PBEsol with a finer k-mesh on r2SCAN+rVV10 geometries run on a shorted capacitor of polar (Pca21) Hf0.5Zr0.5O2 (111) between Pt(111) electrodes, 6 cation planes thick, ordered alloy, fcc Pt strained to fit the film, abrupt single-domain model, polarization counted from cubic fluorite, with 1/2 N added for each outermost cation at its top interface, polarized toward the top interface (remark: not checked against measurements; an electrode reconstructed; an electrode reconstructed in the reference capacitor; includes any change in the interface's reconstruction) finished: ΔE(stoichiometric → N-rich interface), with N taken from N₂ at 0 K, uncorrected = 0.84 eV per N added
PBEsol on r2SCAN+rVV10 geometries run on polar o-phase (Pca21) Hf₀.₅Zr₀.₅O₂(001) with RuAl(110) top and bottom contacts shorted together, N = 8 cation planes, ordered alloy, CsCl-type RuAl electrodes strained to the film, abrupt, single domain, P zero in cubic fluorite, 1/2 extra N per outermost cation at the top interface, P pointing away from the bottom interface (remark: not checked against measurements; includes any change in the interface's reconstruction) finished: ΔE(stoichiometric → N-rich interface), with N taken from N₂ at 0 K, uncorrected = -1.37 eV per N added
PBEsol on r2SCAN+rVV10 geometries run on a shorted capacitor of polar (Pca21) ZrO2 (111) between Ru(0001) electrodes, 6 cation planes thick, hcp Ru strained to fit the film, abrupt single-domain model, polarization counted from cubic fluorite, with 1/2 N added for each outermost cation at its top interface, polarized toward the top interface (remark: not checked against measurements; includes any change in the interface's reconstruction) finished: ΔE(stoichiometric → N-rich interface), with N taken from N₂ at 0 K, uncorrected = -1.12 eV per N added
LDA on r2SCAN+rVV10 geometries run on (0001)-oriented wurtzite-type Al₀.₆₇Sc₀.₃₃N between Ru(0001) electrodes at zero bias, 8 cation planes thick, ordered alloy with zigzag chains of the rarer cation, hcp Ru strained to fit the film, abrupt single-domain model, with 1/3 N added for each outermost cation at its top interface, polarized toward the top interface (remark: not checked against measurements; includes any change in the interface's reconstruction) finished: ΔE(stoichiometric → N-rich interface), with N taken from N₂ at 0 K, uncorrected = -1.53 eV per N added